Computed values

Q: What does r2SCAN+U+rVV10 give for Ca2FeO3Br in P4/nmm?
A: The magnetic moment is 0.00 μ_B/atom.

Q: What does r2SCAN meta-GGA give for MgPd2Ga in Fm-3m, No. 225?
A: The magnetic moment is 0.00 μ_B/atom.

Task: estimate the r2SCAN meta-GGA result for TmNi2Si2 in I4/mmm, No. 139 (remark: 4f moments left out).
Answer: magnetic moment 0.00 μ_B/atom

Task: estimate the r2SCAN+rVV10 result for CuFe2S6 in P21212.
Answer: magnetic moment 0.00 μ_B/atom

Task: estimate the r2SCAN meta-GGA result for MgRhSb in Pnma, No. 62.
Answer: magnetic moment 0.00 μ_B/atom

Task: estimate the r2SCAN+rVV10 result for CaPb(BO3)2 in R-3.
Answer: magnetic moment 0.00 μ_B/atom

Task: estimate the r2SCAN meta-GGA result for CsPbZrF7 in Cmcm, No. 63.
Answer: magnetic moment 0.00 μ_B/atom

Q: What does r2SCAN+rVV10 give for CsCaPO4 (cesium calcium phosphate) in I-4, No. 82?
A: The magnetic moment is 0.00 μ_B/atom.